DFT results

PBEsol on HSE06 geometries run on m-zirconium dioxide, vacancy-Si pair (VO–SiZr), charge +1, spin 1/2, on the O site with 3 Zr at a mean 2.09 Å, about C1 symmetry, nucleus: Zr with 6 O at 2.04 to 2.35 Å, 3.82 Å from the atom with the most spin (remark: hardly checked against measurements for such a metal; this charge is never the stable one; the orbital term is left out, and may be large; the isotropic part lacks core polarization) finished: ⁹¹Zr anisotropic hyperfine coupling constant b (A∥ = a + 2b) = -12.6 MHz
PBEsol on HSE06 geometries run on HZO [Pc], F-C pair (FO–CO), polar orthorhombic phase, Hf and Zr in alternate (001) planes, charge 0, spin 1/2, on the O site with 1 Hf and 2 Zr at a mean 2.11 Å and the O site with 2 Hf and 2 Zr at a mean 2.19 Å, about C1 symmetry, nucleus: Zr with 6 O at 2.04 to 2.32 Å and 1 C at 2.22 Å, 2.22 Å from the atom with the most spin (remark: this charge is never the stable one; the isotropic part lacks core polarization) finished: ⁹¹Zr anisotropic hyperfine coupling constant b (A∥ = a + 2b) = -7.37 MHz